SrRh2As2 in I4/mmm, no. 139 / r2SCAN / shear modulus μ: 32 GPa / Young modulus: 84 GPa
glaserite-type K3ScV2O8 / G0W0 from r2SCAN / smallest direct quasiparticle gap from G0W0 on top of r2SCAN: 5.74 eV / G₀W₀/r²SCAN gap difference Eg(direct) − Eg(fundamental): 0.07 eV
CuMg6Ni11O18 in P-1, no. 2 / r2SCAN+U / magnetic moment: 0.03 μB/atom
HfGeO4 in C2, no. 5 / r2SCAN / crystal density: 8.40 g cm⁻³ / energy above the convex hull of competing phases: 45 meV atom⁻¹ / E_coh: 6.38 eV per atom
WRe2Fe2CoP3 in Pnma, no. 62, (121) surface / r2SCAN / work function: 4.50 eV
Pt2Ga2Al in P3m1 / r2SCAN+rVV10 / heat of formation: -0.77 eV per atom
Ta11Pd20Hg8 in Immm / r2SCAN+rVV10 / heat of formation: -0.31 eV per atom
BaSnAs2 in I-42d, no. 122 / r2SCAN / heat of formation: -0.74 eV per atom
Sc2Hf3B2C4 in P63/mmc / r2SCAN / crystal density: 8.80 g cm⁻³ / energy above the convex hull of competing phases: 40 meV atom⁻¹ / E_coh: 7.28 eV per atom / total density of states (TDOS) at EF: 0.23 per eV per atom
NaLiZr4N6 in P3112, no. 151, (2-1-13) surface / r2SCAN / specific surface energy: 1.33 J m-2
BaSc2ZrS6 in C2/m, no. 12 / r2SCAN+rVV10 / mean atomic volume: 26.5 Å³/atom
Hf5NbC6 in P-3m1, no. 164, (10-14) surface / r2SCAN / work function: 3.87 eV
Fe6Ni16Si7 in Fm-3m, no. 225 / r2SCAN / crystal density: 7.46 g cm⁻³ / energy above the convex hull of competing phases: 36 meV atom⁻¹ / E_coh: 5.02 eV per atom / total density of states (TDOS) at EF: 0.64 per eV per atom
CaGeF6 in R-3, no. 148 / r2SCAN / magnetic moment: 0.00 μB/atom
Sr8Bi3SbO18 in P-1, no. 2, Na-for-Sr substitution (Na(Sr)) / derived from HSE06, and from the study of a defect (r2SCAN, against HSE06's band edges) / depth of the dopant acceptor level from the nearest band edge: 0.91 eV
Li2MgO2 in Ibca, (110) surface / r2SCAN / specific surface energy: 1.27 J m-2
Ba3PbO in Imma, no. 74 / r2SCAN+rVV10 / heat of formation: -1.65 eV per atom
GaVO4 in Cmcm, no. 63 / r2SCAN / bulk modulus B: 112 GPa
MnH4P2O6 in C2/c, no. 15 / r2SCAN+U+rVV10 / largest local moment: 4.29 μB / magnetisation μ0M: 0.00 T / energy change from FM to the most stable non-FM ordering: -1 meV per magnetic atom
Cs2GeCl4 in C2/m, no. 12 / r2SCAN+rVV10 / bulk modulus B: 15 GPa
Rb2CaZn2Si2H10 in P-1, no. 2 / DD-RSH-CAM with spin-orbit coupling / calculated band gap: 4.87 eV
Pd2GaSn3 in I-42d, (112) surface / r2SCAN / specific surface energy: 0.63 J m-2
Li2CdSiO4 in Pmn21, no. 31 / r2SCAN / heat of formation: -2.39 eV per atom
Sc2Hf8Sn2N9 in P4/mmm, no. 123 / r2SCAN / heat of formation: -1.69 eV per atom